Computed values

hybrid DFT (HSE06) run on Al16O23 (space group P1) finished: calculated least direct gap = 4.40 eV
hybrid DFT (HSE06) run on Lu2ZrO5 (space group Cmcm) finished: calculated least direct gap = 5.97 eV, calculated band gap with spin-orbit coupling = 5.78 eV
hybrid DFT (HSE06) run on SnGaCuSeS3 (space group Pc) finished: calculated least direct gap = 2.05 eV, calculated band gap with spin-orbit coupling = 2.02 eV, density = 4.31 g/cm³, energy above competing phases = 40 meV/atom
hybrid DFT (HSE06) run on AlInSi2Se4S2 (space group I4/mcm) finished: calculated least direct gap = 2.40 eV
hybrid DFT (HSE06) run on TiTl8O6 (space group R-3) finished: calculated least direct gap = 1.77 eV
hybrid DFT (HSE06) run on GeSi5 (space group Pbam) finished: calculated least direct gap = 1.45 eV, calculated band gap with spin-orbit coupling = 1.43 eV
hybrid DFT (HSE06) run on Ca3Li4Ge2N6 (space group C2/m) finished: calculated least direct gap = 3.87 eV, calculated band gap with spin-orbit coupling = 3.86 eV
hybrid DFT (HSE06) run on Ga13Cs3As10 (space group Pm-3) finished: calculated least direct gap = 0.25 eV
hybrid DFT (HSE06) run on Hg3SeS2 (space group Cc) finished: calculated least direct gap = 0.17 eV, calculated band gap with spin-orbit coupling = 0.14 eV
hybrid DFT (HSE06) run on VK2RbO4 (space group Pnma) finished: calculated least direct gap = 5.64 eV, calculated band gap with spin-orbit coupling = 5.64 eV
hybrid DFT (HSE06) run on Ni2FeSbO6 (space group R3) finished: calculated least direct gap = 3.39 eV, density = 6.24 g/cm³, energy above competing phases = 22 meV/atom
hybrid DFT (HSE06) run on TiCeLaO5 (space group P21/m) finished: calculated least direct gap = 2.28 eV
hybrid DFT (HSE06) run on Hf2Ac2O7 (space group Fd-3m) finished: calculated least direct gap = 5.95 eV, density = 9.33 g/cm³, energy above competing phases = -52 meV/atom
hybrid DFT (HSE06) run on Ga4Te3Se (space group P63/mmc) finished: calculated least direct gap = 1.09 eV, calculated band gap with spin-orbit coupling = 0.95 eV
hybrid DFT (HSE06) run on Zn3WN4 (space group Pmn21) finished: calculated least direct gap = 4.08 eV
hybrid DFT (HSE06) run on Ba4NaO4 (space group I4/m) finished: calculated least direct gap = 1.47 eV